crystal & space group & theory & density [g/cm³] & mean distance to the nearest neighbour [Å] & lattice constant a [Å] & lattice constant c [Å] & mean distance from the S site to its 6 nearest neighbours [Å] & experiment \\
\hline
ScS & No. 187 & r²SCAN & 3.516 & 2.646 & 3.523 & 3.384 & 2.646 & ScS (Fm-3m): density 3.66 g/cm³ (x-ray) \\